First-principles data

crystal  space group  measured  theory  remark  heat of formation [eV/atom]
SnSrBa  #129  -  GGA-PBEsol  -  -0.6
MgCN2 (magnesium carbodiimide)  #166  formation enthalpy -60.3 kcal/mol, or -0.654 eV/atom (298 K)  vdW-DF2  -  -0.9
LuSbO4  #88  -  r²SCAN  -  -2.5
PbCd5Se6  C2/m  -  HSE  -  -0.6
In5P2As3  #160  -  GGA-PBEsol  -  -0.2
HfZrAu2  P4mm  -  optB88-vdW  -  -0.6
GaAlTe3  Cmc21  -  r2SCAN+D3(BJ)  -  -0.4
Ba2P  #225  -  rSCAN  -  -1.0
LiBS2  I-42d  -  RPA@r2SCAN  -  -1.0
MgZr3C  Pm-3m  -  r2SCAN+SOC  doubtful: it includes the strain energy of another functional's geometry  -0.4
Pb2YSbO6  #12  -  GGA-PBEsol  -  -1.9
Zn2SeTe  #160  -  PET-OMAD-S (machine-learned potential)  -  -0.5
NbP2 (niobium diphosphide)  #12  -  r2SCAN+SOC  -  -0.8
ScSbO4  #14  -  DFT-LDA  -  -2.7
Zr3MgN  #47  -  HSE  -  -0.8
GaAlZn3CdAg2S8  #1  -  DFT-LDA  doubtful: it includes the strain energy of another functional's geometry  -0.8
GaMo4GeC2  #187  -  GGA-PBEsol  -  -0.2
YIn4N5  I-4m2  -  r²SCAN  -  -0.4
BaSrAgAuO4  P-1  -  GGA-PBEsol  -  -1.5
Al6ZrHf2  #191  -  MS0  -  -0.4
Ti4B3C  Cm  -  SevenNet-l3i5 (machine-learned potential)  -  -0.8
Sr2HfO4  Pbam  -  MACE-MPA-0 (machine-learned potential)  -  -3.3
Sn3Ge5  #38  -  TPSS  doubtful: it includes the strain energy of another functional's geometry  0.1
Ga2InAs3  #12  -  r²SCAN  -  -0.3